Computed values

## c-BN, rhenium substituting for boron
r2SCAN results
remark: this charge state isn't settled
d_min(Re–N), q = -1: 1.84 Å
displacement of Re from the lattice site in charge state -1: 0.19 Å